Simulation summary

At the MS2 level, Ag2V3S6Te (space group #189) (+2.4% uniaxial strain parallel to [1-100]) shows a mean density of states in a window of roughly ±0.4 eV centred on EF of 0.462 states/eV per atom.

Experimentally, unstrained K3CoF6 (cubic, Fm-3m) has a density of 3.11 g/cm³. At the GGA-PBEsol level, K3CoF6 (space group #225) (+1.5% (001) biaxial strain) shows a ρ of 2.837 g/cm3, a ⟨dNN⟩ of 2.206 Å, a minimum distance from Co to its nearest neighbors of 1.889 Å, a longest Co–X distance (X = first-shell neighbor) of 1.933 Å and an out-of-plane strain ε⊥ for the (001) orientation of -0.756 %.

At the GGA-PBEsol level, Al2B2N3P (space group P3m1) shows a V/N of 10 Å^3/atom.

According to GGA-PBE, AuInSn2 (space group #164) has an a of 4.512 Å, a c of 6.260 Å, a ρ of 8.265 g/cm3 and a ⟨dNN⟩ of 2.928 Å.

At the GGA-PBEsol level, Cs2CdZnO3 (space group Pc) shows a reciprocal of the direction-averaged inverse hole effective mass of 1.686 m0.

At the r²SCAN level, a sheet of NbSe2 (uniaxially strained in-plane by +0.5%, normal to a shortest lattice vector) shows a WF of 5.7 eV.

According to r2SCAN+D3(BJ), WNbS2Te2 (space group #187) has a V/N of 22 Å^3/atom.

According to revPBE, Rb2Mg8YLuSb8 (space group #12) (+1% (001) biaxial strain) has a theoretical energy gap of 0.4 eV.